First-principles data

formula, symmetry, case, theory, remark, result
nickel gallium oxide NiGaO₃, #194, biaxially strained by -1% in the (112̄0) plane, DFT (r2SCAN), -, cell volume per atom 9.8 Å³/atom
Au₂RbK₂CsP₂, #6, biaxially strained by +1% in the (001) plane, DFT (r2SCAN), without LO-TO splitting, highest-frequency Γ mode without LO–TO splitting 305 1/cm